Calculated properties

crystal & space group & method & volume [Å³ per atom] \\
\hline
MnZn$_{3}$Se$_{4}$ & P$\bar{4}$3m, no. 215 & r2SCAN & 23.6 \\
HfTi$_{2}$InC & P4/mmm, no. 123 & HSE06 & 16.1 \\
Sr$_{3}$La$_{3}$P$_{3}$Te$_{2}$Se & Cm, no. 8 & PBEsol & 30.2 \\
Pb$_{4}$CdHgS$_{4}$Se$_{2}$ & P1, no. 1 & MS1 & 27.7 \\
Zr$_{2}$V$_{3}$Ir & R$\bar{3}$m, no. 166 & SevenNet-l3i5 (machine-learned potential) & 16.6 \\
RbIn4 & I4/mmm & r2SCAN+SOC & 30.9 \\
GaCu$_{3}$ & Pm$\bar{3}$m, no. 221 & PET-OMAD-S (machine-learned potential) & 12.0 \\
PbHg$_{4}$Te$_{5}$ & Imm2, no. 44 & PBEsol & 36.7 \\